{"formula": "ordered In0.25Al0.75As0.25Sb0.75", "sg": "Cm", "xc": "HSE06", "distance from arsenic to the closest atom in its first coordination shell [Å]": 2.484, "first-shell As bond distance (max.) [Å]": 2.568}
{"formula": "Sr3Al2As4 (strontium aluminum arsenide)", "sg": "C2/c", "xc": "r2SCAN", "distance from arsenic to the closest atom in its first coordination shell [Å]": 2.466, "first-shell As bond distance (max.) [Å]": 2.531}
{"formula": "BiAsSe", "sg": "C2/m", "xc": "r2SCAN+D3(BJ)", "distance from arsenic to the closest atom in its first coordination shell [Å]": 2.451, "first-shell As bond distance (max.) [Å]": 2.451}
{"formula": "Mg4Bi2AsPO12", "sg": "Amm2", "case": "at 6 GPa", "xc": "r2SCAN", "remark": "doubtful: two programs disagree under PBEsol", "distance from arsenic to the closest atom in its first coordination shell [Å]": 1.655}